Computed values

* the gas-phase ligand exchange SiF4 + Si2H6 → SiHF3 + SiH3SiH2F: r²SCAN-D4//ωB97X-D3(BJ) (remark: not checked against measurements) enthalpy of reaction at 298 K 31.0 kJ/mol
* alpha-cristobalite SiO2 (101) surface carrying 4.9 × 10¹⁴ single silanols/cm², band of the bend of CH bonded to two C and Hf (the 6th highest in wavenumber of 6 such; 3 modes per cell) at the reacting site after the step O-H* + HfCp(NMe2)3 → O-Hf(C5H5)(NMe2)2* + HNMe2, simulation cell of 1.6 nm²: DFT-PBEsol (remark: not checked against measurements; the product may have lower forms; rough, from few k-points) in-plane infrared intensity Ix + Iy per cell 170 km/mol
* sinoite (Si2N2O), fluorine–hydrogen defect pair (F_O–H_i), minimum-energy configuration at every charge state: DFT-HSE06 (remark: not checked against measurements) formation enthalpy change ΔHf of the defect (q = -2, EF = E_VBM) at -1.5% hydrostatic volumetric strain 51 meV, formation enthalpy change ΔHf of the defect (q = -2, EF = E_VBM) at +1.5% hydrostatic volumetric strain -22 meV, strain-induced shift in formation energy under -2% in-plane biaxial strain on (001), q = -2, EF = E_VBM 58 meV, strain-induced shift in formation energy under +2% in-plane biaxial strain on (001), q = -2, EF = E_VBM 59 meV, ΔEf (q = -2, EF = E_VBM) at -1% strain under uniaxial stress along [100] -10 meV, ΔEf (q = -2, EF = E_VBM) at +1% strain under uniaxial stress along [100] -1 meV
* unsupported 6-cation-layer (001) slab cleaved from ferroelectric o-Hf0.5Zr0.5O2 (Pca21), polar c axis, alternating Hf and Zr planes, 4 H2O adsorbed on each surface per 26 Å² cell, surfaces labeled by the as-cut polarization: one-shot HSE06 on r²SCAN+rVV10 orbitals and geometries (remark: the same calculation in r2SCAN+rVV10 missed its lab check; the film left that phase as it relaxed, and what it became depends on the search; rough, as the bare film leaves this phase) binding energy per adsorbed H2O relative to the pristine film (negative for favorable binding) -0.915 eV
* amorphous ternary oxide containing gallium and zinc in a mole ratio of 2 to 1, Ga atom (bonded to 5 O; 3.28 Å from the defect) at an O vacancy holding two H (charge 0; as two H on metals; the missing O was bonded to 3 Ga; nearest metals Ga at 1.9 Å, Ga at 2.0 Å, Ga at 2.4 Å, Ga at 3.3 Å and Ga at 3.4 Å): DFT-r2SCAN (remark: such values missed their lab check; a learned potential made the glass) C_Q(⁷¹Ga) -17.2 MHz, electric field gradient asymmetry parameter 0.42
* gas-phase ion-pair formation e⁻ + GeF4(thf) → GeF3(thf)⁺ + F⁻ + e⁻, thf: tetrahydrofuran: r²SCAN-D4//ωB97X-D3(BJ) (remark: not checked against measurements) reaction threshold energy from thermochemistry at 0 K 8.66 eV
* ordered In0.75Al0.25As in #215, chlorine-on-arsenic substitution, ordered alloy: G₀W₀@r²SCAN + r²SCAN+rVV10 relaxation energies (remark: spin-orbit coupling matters here, and is left out; not converged with the cell's size; not checked against measurements) transition level (2+/0) above Ev 0.90 eV
* Ge-I, barium at a substitutional site: DD-RSH-CAM (remark: an unsure finite-size correction; not converged with the cell's size; spin-orbit coupling matters here, and is left out; a charge may not be stable; this method missed its lab check) acceptor ionization energy (0/-) 0.28 eV, acceptor level (0/-) below Ec 0.43 eV
* pristine (001) facet of m-HfO2, surface Hf atom (bonded to 6 O, and to S of the adsorbate; 1.0 Å below the adsorbate-free surface's top heavy atom) beside reacted EtSH (split into C2H5S (on Hf) and H (on O)), coverage = 0.95/nm2: HSE06 ΔSCF on r²SCAN+rVV10 geometries (remark: its lab check passed, but had no case like this; the surface is metastable, as it has a lower form; its calibration, in a metal, may not carry over; other products may be lower; less sure for a transition metal in a compound) Hf 4f7/2 BE (vs. E_vac of the adsorbate-free surface, one-point calibration to experiment) 22.26 eV
* amorphous InGaZnO4, O atom (bonded to 2 In and 1 Zn at 1.89 to 2.19 Å), sample 6, generated by quenching, no defect introduced: r²SCAN with semicore states (remark: such values missed their lab check; a learned potential made the glass) ¹⁷O NMR quadrupolar coupling parameter C_Q 5.70 MHz
* single layer of SnS-type SnSe, biaxial strain: +4%, starting geometry for relaxation: polar: DFT-r2SCAN (remark: not checked against measurements) lattice constant along the armchair direction 4.793 Å, zigzag-direction cell parameter 4.324 Å, vertical distance between the topmost and bottommost atoms 2.86 Å, polar displacement of the metal atoms along the armchair direction 0.586 Å, in-plane 2D electric polarization 362 pC/m, effective charge per metal atom averaged over the polar displacement 4.0 e
* rocksalt MgO, rhenium-on-magnesium substitution: r²SCAN with HSE06 band edges lowest thermodynamically stable charge state -1 e